HSE06 gives an Au atom occupying a Hf lattice site (AuHf) in monoclinic HfO2 [P2_1/c, monoclinic] (net spin 0 μB at charge -1 and 1 μB at charge -2) (remark: the host also self-traps holes; such barriers missed their lab check, and real ones can be far lower) a classical capture barrier from the configuration-coordinate curves (hole capture at charge -2) of 1.02 eV and a Marcus capture barrier (hole capture at charge -2) of 0.76 eV.
HSE06 predicts that an As atom occupying a N lattice site (AsN) in β-Si3N4 [P6_3/m, hexagonal] (on the N site with 3 Si neighbours at a mean 1.74 Å, net spin 1 μB at charge -3 and 0 μB at charge -4) (remark: it has rearranged away from the named sites; one charge is never the lowest (negative U); an unsure charge correction; such barriers missed their lab check, and real ones can be far lower) has a classical capture barrier from the configuration-coordinate curves (electron capture at charge -3) of 0.01 eV and a Marcus capture barrier (electron capture at charge -3) of 0.01 eV.